Computed values

compound, symmetry, case, method, remark, result, experiment
HfZrC2 (110), P4/mmm, slab thickness = 4.6 Å, DFT-LDA, "doubtful: the k-mesh, or the interpolation on it, may be too coarse", D(E) averaged from about 0.2 eV below to about 0.2 eV above EF 0.073 states/eV per atom, -
Pb2ZrTiO6 (010), Amm2, slab thickness = 8.0 Å, GGA-PBEsol, -, valence band maximum below the vacuum level 5.46 eV, -
2H-WS2, P63/mmc, "sheet, 2 layers", DFT-LDA, -, energy of cleavage 0.30 J/m^2, -
D019 YAl3, -, -, GGA-PBE, -, D(E) averaged from about 0.4 eV below to about 0.4 eV above EF 0.332 states/eV per atom, -
HfZrN2Cl2, R3m, "neutral V(N) center (next to 1 Hf and 3 Zr), simulation box of 24 atoms", DFT-LDA, doubtful, computed largest energy gap near the Fermi level 0.950 eV, -
ZnSiN2, P21/c, -, DFT-LDA, -, CBM effective mass 0.33 m_e, -
α-quartz SiO2 (0001), -, slab thickness = 9.1 Å, GGA-PBEsol, -, E_vac − E_CBM 4.69 eV, SiO2 (phase not stated): electron affinity 0.9 eV
B2 ScRu, Pm-3m, "(110) surface, 9.1 Å film", GGA-PBE, -, WF 3.99 eV, -
La2NiS4, I4/mmm, -, r2SCAN meta-GGA, -, net magnetization 0.15 μB/atom, -
Ruddlesden–Popper Sr3V2O7, I4/mmm, "N substituting for O (site 3 of 3), 14.3% N", GGA-PBEsol, -, electron spin polarization in an energy window around EF 22.05 %; net spin magnetisation per cell 0.608 Bohr magnetons; largest single-site spin moment (m_max) 0.312 Bohr magnetons, -
CrSi, P213, "(001) surface, 9.1 Å film", r2SCAN meta-GGA, doubtful, WF 4.40 eV, CrSi (P213): work function 3.47 eV (298 K)
L21 CrCo2Al (110), -, slab thickness = 8.0 Å, optB86b-vdW, doubtful, WF 5.02 eV, -
wurtzite GaSb (11-20), P63mc, slab thickness = 8.6 Å, HSE06 hybrid DFT, -, valence band maximum below the vacuum level 5.14 eV, GaSb (F-43m): ionisation energy 4.8 eV (photoemission threshold)
Mg3Cu3As4, P-43m, -, GGA-PBE, -, a-axis length 5.887 Å, -
LiCaP, P31m, "Mg(Li) center, 1 out of 9", r2SCAN meta-GGA, doubtful, net spin magnetisation per cell 0.482 Bohr magnetons; largest single-site spin moment (m_max) 0.021 Bohr magnetons, -
TaMoAs2I2, Cm, "two-dimensional structure, N = 2 layers", PBE+D3(BJ), -, D(E) averaged from about 0.2 eV below to about 0.2 eV above EF 0.414 states/eV per atom, -